Formula & Space group & System & Method & Remark & Hole mass (harmonic mean over directions) [m_e] \\
\hline
SrTiN2O8 & C2/c & - & DFT-PBEsol & - & 1.520 \\
C28H14O6 & P21/c & at 8 GPa & DFT (LDA) & - & 1.347 \\
C10H10F6IN2P & C2/m & -1.5% biaxial strain in the (100) plane & HSE06+D3(BJ) & doubtful & 1.641 \\
CH$_8$N$_4$O$_4$S & P$\bar{1}$, No. 2 & at 1 GPa & r2SCAN+D3(BJ) & doubtful & 5.444 \\